Compound & Space group & Method & Remark & net spin moment [μ_B/atom] \\
\hline
Li2MoTe3 & Amm2 & DFT (r2SCAN) & - & 0.0 \\
Al2Zn2O5 & P-4m2, no. 115 & DFT (r2SCAN) & - & 0.0 \\
NbNiO4 & C2/m, no. 12 & DFT (r2SCAN) & the magnetic order is undecided & 0.2 \\
Si3B3P3H16 & I212121, no. 24 & DFT (r2SCAN) & - & 0.0 \\
wurtzite lithium chloride & - & DFT (r2SCAN) & - & 0.0 \\
Pt2NaFr3Sb4 & Amm2, no. 38 & r2SCAN+rVV10 & - & 0.0 \\
Fe2CuAl3 & P4/mmm & DFT (PBEsol) & the magnetic order is undecided & 0.1 \\
Al2HfTe5 & P-1 & r2SCAN+rVV10 & - & 0.0 \\
VTiCa2O6 & P21/c, no. 14 & r2SCAN+U & the magnetic order is undecided & 0.0 \\
NiLa2O5 & C2/m, no. 12 & r2SCAN+U & - & 0.0 \\
Mo3NiTe3 & P21/m, no. 11 & r2SCAN+rVV10 & - & 0.0 \\
SnScSbS5 & P21/m, no. 11 & HSE06+D3 & - & 0.0 \\